When P substituting for S in zinc-blende ZnS (F-43m, #216) (q = +3) is calculated with DFT-r2SCAN, the net Bader charge of one zinc atom located 2.3 Å from the centre of the defect is 0.86 e, the net Bader charge of one zinc atom located 2.4 Å from the centre of the defect is 0.88 e, the net Bader charge of one sulfur atom located 2.6 Å from the centre of the defect is -0.79 e, the net Bader charge of one sulfur atom located 2.8 Å from the centre of the defect is -0.79 e, the net Bader charge of one zinc atom located 3.0 Å from the centre of the defect is 0.91 e and the net Bader charge of one zinc atom located 3.6 Å from the centre of the defect is 0.91 e.